DFT results

| Compound | Symmetry | System | Functional | Longitudinal modulus, as AMSET was given it [GPa] |
|---|---|---|---|---|
| SnGeSeS | R3m, no. 160 | - | strained cells' stresses (r2SCAN+rVV10) | 57 |
| palladium dioxide | P-3m1, no. 164 | temperature: 300, bands: hse06, carriers: holes, doping: 20 | strained cells' stresses (r2SCAN+rVV10) | 157 |
| Hg3ZnS4 | P3121, no. 152 | - | strained cells' stresses (r2SCAN+rVV10) | 66 |
| GeSb2Te | R3m, no. 160 | temperature: 600, bands: hse06, carriers: electrons, doping: 19 | strained cells' stresses (r2SCAN) | 38 |
| Ba3Th3Cu6Sb8 | R3, no. 146 | temperature: 300, bands: hse06, carriers: holes, doping: 19 | strained cells' stresses (r2SCAN+rVV10) | 130 |
| Se8S | P2/c, no. 13 | temperature: 600, bands: hse06, carriers: holes, doping: 19 | strained cells' stresses (r2SCAN+rVV10) | 30 |
| Bi2Nb3Te5 | I-43m | temperature: 600, bands: hse06, carriers: electrons, doping: 19 | strained cells' stresses (r2SCAN+rVV10) | 184 |
| CuZnAuSiTe4 | I-4, no. 82 | temperature: 300, bands: hse06, carriers: electrons, doping: 19 | strained cells' stresses (r2SCAN+rVV10) | 90 |
| monoclinic barium bismuthate | C2/m, no. 12 | temperature: 900, bands: hse06, carriers: holes, doping: 19 | strained cells' stresses (r2SCAN) | 180 |
| CsGaP2 | P212121, no. 19 | - | strained cells' stresses (r2SCAN) | 62 |
| Ag2AlBO4 | I-4, no. 82 | - | strained cells' stresses (r2SCAN) | 221 |
| magnesium telluride | F-43m, no. 216 | temperature: 600, bands: hse06, carriers: electrons, doping: 19 | strained cells' stresses (r2SCAN) | 56 |
| α-GeTe | R3m | temperature: 900, bands: hse06, carriers: electrons, doping: 19 | strained cells' stresses (r2SCAN+rVV10) | 75 |
| Sr3LaBi3 | P213 | temperature: 600, carriers: electrons, doping: 19 | strained cells' stresses (r2SCAN+rVV10) | 69 |
| Cu2MgO4 | I41/amd | - | strained cells' stresses (r2SCAN+U) | 122 |
| Ag2BeGeTe4 | I-4, no. 82 | temperature: 300, bands: hse06, carriers: electrons, doping: 19 | strained cells' stresses (r2SCAN+rVV10) | 77 |